Simulation summary

Crystal; Space group; System; Method; Remark; Result; expt.
MgZr2Pt4Zn; R3m; R3m order with 25% unlike pairs; HSE06 hybrid DFT; -; theoretical band gap 0.00 eV; -
H4Hg2N2BrCl; Pmm2; -2.4% biaxial strain in the (001) plane; HSE06 hybrid DFT; -; effective mass of electrons 0.49 m0; -
LuCs3F6; Fm-3m; -; PET-MAD-S 1.6 (machine-learned potential); -; lowest zone-center optical phonon frequency (negative if imaginary) -84.92 cm-1; -
CuZrMg2; P4/mmm; -; EAM (force field); -; V/N 19.2 Å³/atom; -
Ni2Cu4SiGeO10; Cm; ε_[001] = +0.75%, uniaxial; GGA-PBEsol; -; "spin polarisation of the electronic states near the Fermi level -9.55 %; max. atomic spin moment ms 1.535 μB"; -
Tl4CdP4Se; R3m; -; BEEF-vdW; -; ΔHf 0.10 eV/atom; -
GaIn4Au3Ba2; P-4m2; (100) plane strained biaxially by -0.5%; r2SCAN meta-GGA; doubtful; strain energy 0.474 meV atom⁻¹; -
CaMnO2; Pmmn; at 2 GPa; HSE06 hybrid DFT; -; theoretical band gap 2.93 eV; -
MoPbBa2O6; I4/m; -; optB88-vdW; doubtful; effective mass of electrons 1.85 m0; -
TeSe; P1; -0.5% uniaxial strain along [100]; r2SCAN+D3(BJ); -; theoretical direct band gap 0.701 eV; unstrained Se0.5Te0.5 (alloy, P3121): optical gap 0.75 eV (approximate, nominal composition, optical absorption)
InSc5N6; P2/m; -; PET-MAD-S 1.6 (machine-learned potential); -; ΔHf -1.84 eV/atom; -
MoW2S4Te2; Cm; -; optB88-vdW; -; theoretical direct band gap 1.282 eV; -
Bi2Sb4SeTe8; Cm; +3.6% biaxial strain in the (001) plane; r2SCAN+D3(BJ); -; V/N 33.9 Å³/atom; -
Nb2Hf2B3; C2/m; (001) plane strained biaxially by -1%; r2SCAN meta-GGA; -; "unit-cell edge length a 10.81 angstrom; unit cell dimension b 3.364 angstrom; length of lattice vector c 5.705 angstrom; mass density 9.405 g cm⁻³; mean nearest-neighbor separation 2.272 angstrom; distance from boron to the closest atom in its first coordination shell 2.233 angstrom"; -
SnHgSeTe; P4/mmm; -; rVV10; -; lowest zone-center optical phonon frequency (negative if imaginary) -48.53 cm-1; -
C31H19N3; Cc; (001) plane strained biaxially by -1.5%; rVV10; doubtful; effective mass of electrons 7.10 m0; -